formula  symmetry  system  experiment  functional  result
(110)-oriented tetragonal YSi2 surface  -  film 11.1 angstroms in thickness  YSi2 (phase not stated): work function 3 eV  HISS  work function 3.93 eV
(100)-oriented LaAg2Sn2 surface  I4/mmm, No. 139  film 9.0 angstroms in thickness  -  DFT-r2SCAN  mean distance to the nearest neighbour 2.869 Å; distance between the film's outermost nuclei 7.564 Å; shortest distance between two atoms 2.728 Å